HSE06 run on interstitial C defect in the near-interface region of a SiO2/4H-SiC(1-100) stack, 3.9 Å into the 4H-SiC from interface 1, bonded to 1 C + 2 Si at charge +2, bonded to 1 C + 3 Si at charge -2 (remark: one site in one model; this method missed its lab check; includes rebonding) finished: vertical transition level for charge -2 to -1 above the VBM of 4H-SiC = 2.34 eV, E_rel (q: -2 → -1, after the vertical transition) = 0.55 eV, configuration-coordinate difference ΔQ between the -1 and -2 charge states = 5.8 amu^½ Å